Calculated properties

Formula  Space group  Case  Theory  Result  experiment
BiSbIn2O6  Pmn2_1  +2% strain along [001], no Poisson relaxation  DFT-HSE06  theoretical smallest direct gap 3.115 eV  -
AgIn3Sb2Te2  P-4m2  +1% biaxial strain in the (001) plane  HISS+SOC  theoretical smallest direct gap 0.501 eV; energy relative to the unstrained cell 1.238 meV/atom; mean in-plane stress, positive in tension 0.583 GPa  -
YTeBr  Pmmn  -1% biaxial strain in the (001) plane  DD-RSH-CAM  theoretical smallest direct gap 2.540 eV  -
ordered AlSb0.6As0.4  Cm  biaxial ε∥ = +0.75%, (001) plane  BEEF-vdW  theoretical smallest direct gap 1.112 eV  -
Ba2Cu3AgO4  C2/m  at 4.5 GPa  r2SCANh  theoretical smallest direct gap 2.711 eV  -
CuHg2BS4  I-4  uniaxial strain ε = -0.75% along [100]  HSE12s  theoretical smallest direct gap 1.415 eV  -
Ca4Sn2SeO7  Pm  -  r2SCANh  theoretical smallest direct gap 1.437 eV  -
wurtzite GaN  P63mc  +6.75% shear strain between [11-20] and [1-100]  DFT-r2SCAN  theoretical smallest direct gap 2.114 eV  unstrained GaN (P63mc): band gap = 3.42 eV (direct)
Na2KPS4  I-42m  -  DFT-HSE06  theoretical smallest direct gap 3.763 eV; hole mass (harmonic mean over directions) 1.566 m_e  -
ordered MgS0.2Te0.8  R3m  -  GW (G₀W₀@r2SCAN)  theoretical smallest direct gap 3.398 eV  -
Ba2PbF6  Immm  under biaxial strain of +1.6% in the (010) plane, other dimensions fixed  MS-B86bl  theoretical smallest direct gap 5.544 eV  -
Ga2AlP3  I-4m2  biaxial ε∥ = -0.75%, (001) plane  TM  theoretical smallest direct gap 1.833 eV  -
Mo4Se5STe2  P1  -  r2SCAN+D3(BJ)  theoretical smallest direct gap 1.288 eV  -
KTlH2F4  I422  -  DFT-HSE06  theoretical smallest direct gap 6.576 eV; hole mass (harmonic mean over directions) 1.024 m_e  -
LaMgAsO  P4/nmm  -  DFT (LDA)  theoretical smallest direct gap 1.277 eV  -
rutile GeO2  -  +2.4% strain along [110], no Poisson relaxation  PBEsol+D3(BJ)  theoretical smallest direct gap 1.203 eV  unstrained GeO2 (rutile, P42/mnm): band gap = 4.68 eV